compound & symmetry & case & method & remark & net unpaired spin on all boron atoms combined [electrons] & net unpaired spin on all nitrogen atoms combined [electrons] \\
\hline
h-BN & P6$_{3}$/mmc & $\mathrm{B_{N}}$ defect, in the +1 charge state with spin 1/2, roughly C1 point symmetry, at the measured lattice & r²SCAN on HSE06 geometries & the state is in doubt & 0.77 & 0.23 \\